crystal  case  functional  d(P-Sn) of the new bond, product [Å]
Cl/Ge(001)-(2×1)  reaction P(SiH3)3(g) + Cl* → P(SiH3)2* + SiH3Cl(g) (exchange with a surface group; the two bonds swap partners) at a surface Sn atom next to Ge, cell cross-section 2.56 nm² parallel to the surface  r²SCAN+rVV10  2.51